Simulation summary

We ran r2SCAN+rVV10//rev-vdW-DF2 on MoO2Br2* decomposition to MoO2Br* + Br* over Mo/N-terminated β-Mo2N(001) (remark: this method puts whole depositions too far uphill) and found that its energy change of the surface reaction, each species adsorbed on its own is 0.17 eV.

When the reaction O-[C4H12NSi]* + MoCp2H2 → O-MoH(C5H5)2* + [C4H12NSi]H (MoCp2H2 = bis(cyclopentadienyl)dihydridomolybdenum) at a full inhibitor layer of bis(dimethylamino)dimethylsilane (bound by SiMe2(NMe2)2 + H* → SiC4H12N* + C2H7N; 1.8 per nm²) on a-Al2O3 slab with 7.2 surface OH per nm² (1.11 nm² cell) is calculated with optB88-vdW//r2SCAN+rVV10 (remark: not checked against measurements; one patch of a glass that a learned potential made; the slab has a lower form), the energy change of reaction from isolated reactants to adsorbed products is 1.06 eV.

When the dissociation of adsorbed CH3C(CH2)CH3 into adsorbed CH3C(CH)CH3 and H on Mo(110) is calculated with optB88-vdW//rev-vdW-DF2 (remark: not checked against measurements), the energy change of the surface reaction, each species adsorbed on its own is -0.37 eV.

When C2H2(ads) → CHC(ads) + H(ads) on θ-CuAl2(001) (Al termination, O precoverage 13.7 nm⁻²) (1.46 nm² cell) is calculated with RPBE//rev-vdW-DF2 (remark: not checked against measurements; the surface itself rearranges; the layer rearranges into a lower form than its reference; an adsorbed state may be short-lived; the layer has a lower arrangement that the search missed; may include a further rebuilding of the surface), the energy change of the surface reaction, each species adsorbed on its own is -0.76 eV.

We ran r2SCAN+rVV10//rev-vdW-DF2 on the reaction H2* → 2 H* on Ru(0001) precovered with 1.9 dmpd per nm² (1.59 nm² cell, dmpd: 2,4-dimethylpentadienyl) (remark: not checked against measurements; an adsorbed state may be short-lived) and found that its energy change of the surface reaction, each species adsorbed on its own is -0.79 eV.

We ran optB88-vdW//rev-vdW-DF2 on splitting of chemisorbed HCHO into adsorbed HCO and a hydrogen adatom on Si-terminated CoSi2(111) (remark: not checked against measurements) and found that its energy change of the surface reaction, each species adsorbed on its own is 0.07 eV.

When the reaction OctPO3H2 → C8H18O3P* + H* (by C-H scission; OctPO3H2 = octylphosphonic acid) on bare Cu(111) (1.48 nm² cell) is calculated with r2SCAN+rVV10 (remark: not checked against measurements), the energy change of reaction from isolated reactants to adsorbed products is -1.01 eV.

When splitting of chemisorbed AlClI2 into adsorbed AlI2 and a chlorine adatom on Al-terminated Al3Ta(110) is calculated with RPBE//rev-vdW-DF2 (remark: this method puts whole depositions too far uphill), the energy change of the surface reaction, each species adsorbed on its own is 0.29 eV.

When the reaction Ni(iPr-amd)2* → Ni(CH3CH(CH3)NC(CH2)NCH(CH3)CH3)(iPr-amd)* + H* on Ni/Si-terminated NiSi(111) (iPr-amd: N,N'-diisopropylacetamidinate) is calculated with RPBE//rev-vdW-DF2 (remark: this method puts whole depositions too far uphill), the energy change of the surface reaction, each species adsorbed on its own is -0.93 eV.

We ran optB88-vdW//r2SCAN+rVV10 on the reaction N-H* + RuCpEt(CO)2 → N-RuEt(CO)2* + CpH (RuCpEt(CO)2 = dicarbonyl(cyclopentadienyl)(ethyl)ruthenium) at a full inhibitor layer of acetylacetone (enol) (bound by Hacac + NH2* → C5H7O2* + NH3; 3.4 per nm²), less one molecule per cell, on NH2/NH-terminated amorphous Si3N4 (4.3 NH2/nm², 4.3 NH/nm²) (1.16 nm² cell) (remark: not checked against measurements; its edge-sharing tetrahedra may be unusually reactive; one patch of a glass that a learned potential made; the slab has a lower form) and found that its energy change of reaction from isolated reactants to adsorbed products is 1.12 eV.

We ran optB88-vdW//rev-vdW-DF2 on the reaction Ti(N(CH3)2)Cl* → Ti(N(CH3)2)* + Cl* on Si-terminated C49-TiSi2(021) (axes a < c < b) (remark: this method puts whole depositions too far uphill) and found that its energy change of the surface reaction, each species adsorbed on its own is 0.25 eV.

We ran optB88-vdW//rev-vdW-DF2 on the elementary step CH3OH* → CH2OH* + H* at the Al/Co-terminated (110) surface of CoAl (remark: not checked against measurements) and found that its energy change of the surface reaction, each species adsorbed on its own is -0.29 eV.